Computed values

An O atom (bonded to 1 In and 2 Ga; 3.54 Å from the defect) at an O vacancy holding one H (charge +1; as H on metal; the missing O was bonded to 1 In and 2 Zn; nearest metals In at 1.9 Å, Zn at 2.2 Å, Zn at 2.3 Å, Zn at 3.3 Å and In at 4.1 Å) in a-InGaZnO$_4$ at a low density of 5.24 g/cm³ was studied in LAK on r2SCAN geometries (remark: such values missed their lab check; a learned potential made the glass; includes a lasting rearrangement of the glass), where its C_Q(¹⁷O) equals 5.63 MHz.

An O atom (bonded to 3 In and 1 Zn; 3.85 Å from the defect) at interstitial H (charge -1; as a hydroxyl; nearest metals In at 2.6 Å, In at 2.6 Å, In at 3.2 Å, Ga at 3.3 Å and Zn at 3.7 Å) in a-InGaZnO (In:Ga:Zn = 3:1:1) was studied in r2SCAN (remark: such values missed their lab check; a learned potential made the glass; metals trap two of the electrons, and in HSE06 such forms are almost never as stable as charge +1), where its C_Q(¹⁷O) equals 2.54 MHz and its electric field gradient asymmetry parameter equals 0.72.

An O atom (bonded to 1 In and 3 Zn; to 1 In and 4 Zn without the defect; 3.70 Å from the defect) at interstitial H (charge -1; as a hydroxyl; nearest metals In at 2.5 Å, Zn at 2.6 Å, Ga at 2.6 Å, In at 2.6 Å and In at 3.0 Å) in a-InGaZnO (In:Ga:Zn = 2:1:1) was studied in r2SCAN (remark: such values missed their lab check; a learned potential made the glass; it may ionize in a larger cell; metals trap two of the electrons, and in HSE06 such forms are almost never as stable as charge +1; includes a lasting rearrangement of the glass), where its C_Q(¹⁷O) equals 2.00 MHz and its electric field gradient asymmetry parameter equals 0.54.

Within LAK on r2SCAN geometries, an O atom (bonded to 1 Ga and 2 Zn; 2.78 Å from the defect) at an O vacancy (charge +2; the missing O was bonded to 1 Ga and 3 Zn; nearest metals Ga at 2.5 Å, Zn at 2.6 Å, Zn at 2.7 Å, Zn at 2.8 Å and Ga at 3.6 Å) in Ga-Zn-O in the amorphous phase (Ga:Zn at. ratio 1:1) (remark: such values missed their lab check; a learned potential made the glass; includes a lasting rearrangement of the glass; the sign means little, as η is near 1) is found to have a C_Q(¹⁷O) of -4.88 MHz.

Within HSE06 on r2SCAN geometries, an O atom (bonded to 3 In and 1 Ga; 3.04 Å from the defect) at interstitial H (charge -1; as a hydroxyl; nearest metals Zn at 2.4 Å, In at 2.6 Å, In at 2.7 Å, In at 2.7 Å and In at 2.8 Å) in a-InGaZnO (In:Ga:Zn = 5:1:3) (remark: such values missed their lab check; a learned potential made the glass; it may ionize in a larger cell; metals trap two of the electrons, and in HSE06 such forms are almost never as stable as charge +1; the sign means little, as η is near 1) is found to have a C_Q(¹⁷O) of 1.68 MHz.

Within HSE06 on r2SCAN geometries, an O atom (bonded to 2 In and 1 Ga; 3.84 Å from the defect) at interstitial H (charge -1; as a hydroxyl; nearest metals Zn at 2.7 Å, Ga at 2.7 Å, Zn at 2.7 Å, In at 2.8 Å and In at 3.0 Å) in a-InGaZnO (In:Ga:Zn = 4:2:3) (remark: such values missed their lab check; a learned potential made the glass; metals trap two of the electrons, and in HSE06 such forms are almost never as stable as charge +1; includes a lasting rearrangement of the glass) is found to have a C_Q(¹⁷O) of 3.77 MHz.

An O atom (bonded to 1 In, 1 Ga and 2 Zn at 1.87 to 2.17 Å) in amorphous In-Ga-Zn oxide (In:Ga:Zn = 1:1:2) (defect-free, quenched sample 4) was studied in LAK on r2SCAN geometries (remark: such values missed their lab check; a learned potential made the glass), where its C_Q(¹⁷O) equals 2.23 MHz.

Within r2SCAN with semicore states, an O atom (bonded to 3 Ga at 1.86 to 1.91 Å) (the lower in coupling of 2 such) in amorphous Ga$_2$O$_3$ (quenched structure 2, no defects) (remark: such values missed their lab check; a learned potential made the glass) is found to have a C_Q(¹⁷O) of 4.00 MHz.